Calculated properties

| Formula | Case | Functional | Average effective coordination number of Sr | Mean Sr bond length [Å] | Average effective coordination number of Zr | Mean Zr bond length [Å] | Average effective coordination number of O | Mean O bond length [Å] |
|---|---|---|---|---|---|---|---|---|
| monoclinic (P21/c) ZrO2 with Sr on 3.12% of the cation sites and compensating vacancies on 1.56% of the O sites | clamped to the polar phase's (111) plane at +3% biaxial strain, in its own lowest orientation, one quasi-random Zr31SrO63 cell | r2SCAN+rVV10 | 5.8 | 2.421 | 6.6 | 2.142 | 3.3 | 2.142 |